Computed values

Task: estimate the PBE0-D3(BJ)/SMD//B3LYP-D4 with no outer waters result for the aqueous conversion of [Cu(NH3)(H2O)4]²⁺ (square pyramidal, doublet) to [Cu(NH3)(H2O)5]²⁺ (octahedral, doublet) (water gained or lost referenced to the liquid) (remark: not checked against measurements).
Answer: standard Gibbs energy change at 25 °C -1.1 kJ/mol

Q: What does r²SCAN+rVV10 give for a freestanding HfO₂ membrane with (001) faces and 4 cation layers, derived from the antipolar orthorhombic Pbca polymorph (indexed with a = 10.0 Å, b = 5.2 Å, c = 5.0 Å, no adsorbates) (remark: not checked against measurements)?
A: The surface stress along the cell's 5.21 Å edge (positive if tensile) is -1.96 N/m, the surface stress perpendicular to the cell's 5.21 Å edge (positive if tensile) is 1.53 N/m and the magnitude of the shear surface stress along the cell's 5.21 Å edge is 0.00 N/m.

Q: What does RPBE//rev-vdW-DF2 give for the reaction CH2C(O)CHNCH2O* + O* → CH2C(O)CHNCHO* + OH* on Cu(111) (remark: not checked against measurements)?
A: The reaction energy (each species adsorbed separately) is -0.39 eV.

Q: What does a collision-limit estimate on r²SCAN-D4//PBE0-D3(BJ) give for the gas-phase reaction Si(NMe2)3(StBu) → Si(NMe2)3 + StBu (remark: not checked against measurements)?
A: The log10 of an upper bound on the high-pressure rate constant in s⁻¹ (200 °C) is -17.7, the log10 of an upper bound on the high-pressure rate constant in s⁻¹ (300 °C) is -11.0 and the log10 of an upper bound on the high-pressure rate constant in s⁻¹ (400 °C) is -6.2.